Compound, Space group, System, Theory, Result
Ce₂SbON, "Cmme, orthorhombic", temperature: 300, Boltzmann equation in r2SCAN, orientation-averaged phonon thermal conductivity at 300 K from r²SCAN Boltzmann transport calculations 6.87 W/mK
Bi₂Pt₃, "R3̄m, rhombohedral", -, r2SCAN+rVV10, average volume per atom 21.1 Å^3/atom
Cd₇K₂, "P3̄m1, trigonal", -, r2SCAN, ΔH_f -0.07 eV/atom
Ir₃Pa₃Sb₄, "I4̄3d, cubic", -, r2SCAN, average volume per atom 22.4 Å^3/atom
LiNH₃I, "Cmc2₁, orthorhombic", -, the Bethe-Salpeter equation for an X-ray absorption spectrum (on r2SCAN's bands), Bethe–Salpeter Li 1s photoabsorption cross section at the lowest-energy peak 15.18 Mb
Ag₃Na₃As₂, "R3̄m, rhombohedral", -, PBE, calculated lowest direct bandgap 0.55 eV
SnI₂, "Pmmn, orthorhombic", -, r2SCAN, electron effective mass for density of states calculations 1.56 mₑ; electron effective mass in the lightest direction 0.08 mₑ; heaviest principal electron mass 6.18 mₑ; vertical energy gap from the conduction band edge to the next band up 0.00 eV; hole DOS mass 1.37 mₑ; hole effective mass in the lightest direction 0.22 mₑ
Rb2PbGeBr6, Pc, -, r2SCAN, total magnetic moment per atom 0.00 Bohr magnetons per atom
Nb₂ThGe₂C, "P4/mmm, tetragonal", -, r2SCAN+rVV10, total magnetic moment per atom 0.00 Bohr magnetons per atom
RuNb₂H₂, "I4/mmm, tetragonal", -, r2SCAN, average volume per atom 10.6 Å^3/atom
chalcopyrite CaGeN₂, -, -, r2SCAN+rVV10, static k value 14.5
CrZnF₆, "R3̄, rhombohedral", -, r2SCAN+U, average volume per atom 11.9 Å^3/atom